First-principles data

1. TaSiAs (space group P4/nmm), (001) surface: DFT (r2SCAN) (remark: on (001), nearest to As and Ta) activation barrier E_a for dissociative adsorption of H₂(g) calculated with the r2SCAN functional 1.02 eV, DFT-r2SCAN transition-state energy for bond cleavage in H₂ 1.02 eV, H₂ dissociated-state energy with the fragments next to each other (r2SCAN meta-GGA) 0.30 eV
2. YAlSi₂ (space group P3̄m1, no. 164), (0001) face: DFT (r2SCAN) activation barrier E_a for dissociative adsorption of H₂(g) calculated with the r2SCAN functional 0.99 eV, DFT-r2SCAN transition-state energy for bond cleavage in H₂ 0.99 eV, H₂ dissociated-state energy with the fragments next to each other (r2SCAN meta-GGA) 0.31 eV